DFT results

## monoclinic ZrO2 (P21/c), Nb on Zr's site next to Sr on Zr's site, charge -2, spin 1/2, about C1 symmetry
DD-PBE0 on HSE06 geometries results
net spin on all the Nb atoms: 0.74 electrons
net spin on all the O atoms: 0.20 electrons
net spin on all the Sr atoms: 0.00 electrons
net spin on all the Zr atoms: 0.06 electrons